CCSD(T)//ωB97X-D3(BJ) gives the gas-phase dissociative electron attachment e⁻ + Ta(NtBu)Cl → Ta(NtBu)⁻ + Cl (remark: not checked against measurements; spin-contaminated) a 0 K thermochemical limit for the reaction of 3.93 eV.

CCSD(T)//ωB97X-D3(BJ) predicts that electron-impact ion-pair formation from gas-phase Zr(allyl)Cl<sub>3</sub> giving ZrCl<sub>3</sub>⁻ and allyl⁺, with the electron scattered (remark: not checked against measurements; a ground state's spin is unsure) has a 0 K thermochemical limit for the reaction of 9.42 eV.

CCSD(T)//ωB97X-D3(BJ) gives the gas-phase dissociative ionization e⁻ + IrCp(CO) → Ir(CO) + Cp⁺ + 2 e⁻ (remark: not checked against measurements; a ground state's spin is unsure) a 0 K thermochemical limit for the reaction of 11.58 eV.

r2SCAN-D4//ωB97X-D3(BJ) gives the gas-phase ion-pair formation e⁻ + Y(OH)(OEt)2 → Y(OH)(OEt)⁺ + OEt⁻ + e⁻ (remark: not checked against measurements) a 0 K thermochemical limit for the reaction of 8.45 eV.

PBE0-D3(BJ)//ωB97X-D3(BJ) gives the gas-phase dissociative ionization e⁻ + TiPh(OMe)3 → TiPh(OMe)2 + OCH3⁺ (rearranged) + 2 e⁻ (remark: not checked against measurements) a 0 K thermochemical limit for the reaction of 11.48 eV.

PBE0-D3(BJ)//ωB97X-D3(BJ) predicts that the gas-phase ion-pair formation e⁻ + P(SMe)3 → P(SMe)2⁺ + SMe⁻ + e⁻ (remark: not checked against measurements) has a 0 K thermochemical limit for the reaction of 7.66 eV.

PBE0-D3(BJ)//ωB97X-D3(BJ) predicts that gas-phase GaCl<sub>2</sub>⁺ production via e⁻ + GaCl<sub>2</sub>(NiPr<sub>2</sub>) → GaCl<sub>2</sub>⁺ + NiPr<sub>2</sub> + 2e⁻ (remark: not checked against measurements) has a 0 K thermochemical limit for the reaction of 11.18 eV.

r2SCAN-D4//ωB97X-D3(BJ) gives the gas-phase dissociative electron attachment e⁻ + Ti(NMe2)3(OSiH3) → Ti(NMe2)3 + SiH3O⁻ (remark: not checked against measurements) a 0 K thermochemical limit for the reaction of 2.29 eV.

ωB97M-V//ωB97X-D3(BJ) predicts that the gas-phase dissociative ionization e⁻ + Co(CO)(NO)(py) → Co(CO)(NO) + pyridine⁺ + 2 e⁻ (py: pyridine) (remark: not checked against measurements; spin-contaminated) has a 0 K thermochemical limit for the reaction of 10.39 eV.

B2GP-PLYP-D3(BJ)//ωB97X-D3(BJ) gives the Cr(CO)<sub>2</sub>⁻ + C<sub>6</sub>H<sub>6</sub>⁺ ion-pair channel of gas-phase Cr(C<sub>6</sub>H<sub>6</sub>)(CO)<sub>2</sub> under electron impact (remark: not checked against measurements; a ground state's spin is unsure; spin-contaminated) a 0 K thermochemical limit for the reaction of 10.69 eV.

CCSD(T)//ωB97X-D3(BJ) predicts that the gas-phase dissociative electron attachment e⁻ + Ta(NEt)F3 → Ta(NEt)F2 + F⁻ (remark: not checked against measurements) has a 0 K thermochemical limit for the reaction of 3.13 eV.

PBE0-D3(BJ)//ωB97X-D3(BJ) gives the gas-phase dissociative electron attachment e⁻ + SeMe(tBu) → SeMe⁻ + tBu (remark: not checked against measurements) a 0 K thermochemical limit for the reaction of 0.71 eV.